First-principles data

Sc2S2Te (#71), (010) face, 5.1 Å thick film by DFT (LDA) => theoretical smallest direct gap 1.781 eV
ordered In0.5Ga0.5Se (#51), 2D sheet, 2-layer by r2SCAN+D4 => theoretical smallest direct gap 1.703 eV